According to r2SCAN meta-GGA, NaLi2VS4 (I-42m) has an in-plane (ab) hole effective mass of 1.5 m_e and a mh* along c of 2.6 m_e.